Formula & Space group & Case & Method & Result \\
\hline
Hf$_3$O$_3$N$_2$ & Cmcm & C-for-N substitution & r2SCAN with HSE06 band edges & N$_{unpaired}$ (q = +3) 0.00; N$_{unpaired}$ (q = +1) 0.00; N$_{unpaired}$ (q = 0) 1; N$_{unpaired}$ (q = -1) 0.00 \\
perovskite GdGaO$_3$ & - & Ga/Gd site exchange, charge: 0 & r²SCAN & antisite pair formation energy (nearby sites) 3.22 eV \\
Cd3ZnTe4 & P-43m & (100) surface, ending in half a plane of Cd over 2 Te, from the bulk band edges & HSE & ionization potential 5.5 eV \\
Cu$_2$MgSiSe$_3$S & Cm & F-for-Se substitution, 4b (0.12 0.23 0.74), allowed μ$_i$ giving the lowest defect E$_{form}$ & r2SCAN with HSE06 band edges & defect formation energy E^f for a mid-gap Fermi level 2.20 eV \\